DFT results

Q: What does MEAM (force field) give for monoclinic Pd<sub>2</sub>Ni<sub>5</sub> [#12] (remark: without LO-TO splitting)?
A: The highest zone-center phonon frequency is 272 cm-1.

Task: estimate the DFT-HSE06 result for a sheet of Zr3SeS5.
Answer: calculated band gap 1.75 eV

Task: estimate the DFT-r2SCAN result for a two-dimensional crystal of Zr<sub>2</sub>V<sub>2</sub>S<sub>3</sub>Se<sub>5</sub>.
Answer: net magnetic moment 0.18 μB/atom

Task: estimate the DFT-PBE result for tetragonal NbNO [#109] (remark: doubtful: it includes the strain energy of another functional's geometry).
Answer: formation energy -1.70 eV/atom

Task: estimate the DFT-PBE result for trigonal Al<sub>2</sub>NP [#156] (remark: doubtful).
Answer: elastic constant C44 51.88 GPa, Poisson's ratio (Hill average) 0.285, Vickers hardness (empirical estimate) 8.416 GPa, longitudinal speed of sound in a polycrystal 8.303 km/s, transverse speed of sound in a polycrystal 4.551 km/s and elastic Debye temperature 609.0 K

Q: What does DFT-PBEsol give for v<sub>Ge</sub>[0] in rhombohedral Mg<sub>2</sub>GeSiO<sub>6</sub> [#146] (40-atom supercell, referenced to the pure elements)?
A: The formation energy is 10.91 eV.

Task: estimate the HSE06@PBE result for a (100)-oriented surface of orthorhombic hafnium germanate [#65] (13.0 Å thick).
Answer: calculated band gap 2.84 eV

Q: What does RPBE give for orthorhombic P<sub>2</sub>TaNbO<sub>8</sub> [#71] (remark: doubtful: it includes the strain energy of another functional's geometry)?
A: The formation energy is -1.69 eV/atom.

Q: What does DFT (LDA) give for orthorhombic ordered In<sub>0.5</sub>Al<sub>0.5</sub>N [#31]?
A: The volume is 12.4 Å³/atom.

Q: What does PBE+D3(BJ) give for a two-dimensional crystal of trigonal platinum disulfide [#164] (3L)?
A: The cleavage energy is 0.62 J/m2.

Q: What does DFT-PBEsol give for a (110)-oriented surface of cubic MoNiSi [#216] (9.8 Å thick)?
A: The surface energy is 1.99 J/m2.

Q: What does PET-OMat-S+D3(BJ) (machine-learned potential) give for orthorhombic TiSnS<sub>4</sub> [#74]?
A: The volume is 21.0 Å³/atom.

Task: estimate the DFT-PBEsol result for v<sub>Cu</sub>[0] in tetragonal IrCuAl<sub>4</sub> [#97] (calculated in a cell of 24 atoms).
Answer: mean outward shift of the defect site's first shell of neighbours -0.037 Å and largest shift of a host atom 0.045 Å

Q: What does DFT-HSE06 give for a (100)-oriented surface of tetragonal BaBiO<sub>2</sub>Br [#107] (8.1 Å thick)?
A: The calculated band gap is 2.98 eV.

Q: What does DFT-PBE give for CuMgO3 (0001) [R-3, rhombohedral] (d_slab = 4.6 Å)?
A: The net magnetic moment is 0.20 μB/atom.

Q: What does DFT-PBEsol give for a thin film exposing the (100) face of Na<sub>3</sub>Sn (around 10 angstroms thick, outermost sodium swapped out for zirconium)?
A: The mean distance to the nearest neighbour is 3.120 Å, the height between the outermost atoms is 10.37 Å and the distance from a replaced site to the nearest atom of the rest of the film is 2.925 Å.